DFT results

Compound  Symmetry  System  Method  Remark  Result
ordered inverse spinel SnZn2O4  P4122, No. 91  Pd_i center  HSE06 hybrid DFT  a lower state may be missing; less sure for a partly filled d or f shell; the host's gap may be too narrow; this method missed its lab check  (+4/+3) defect level above the top of the valence band 0.62 eV; (+4/+3) defect level below the bottom of the conduction band 2.69 eV; (+3/+2) defect level above the top of the valence band 1.23 eV; (+3/+2) defect level below the bottom of the conduction band 2.08 eV; (+2/+1) defect level above the top of the valence band 1.97 eV; (+2/+1) defect level below the bottom of the conduction band 1.34 eV
interstitial Rh solute atom in amorphous Si:H with c_H = 10 at.%  -  mean over cells' lowest sites  HSE06 on r2SCAN geometries  not checked against measurements; a learned potential made the glass; a charge between them is left out, as it didn't stay on the guest  (+1/-1) defect level above the top of the valence band 0.75 eV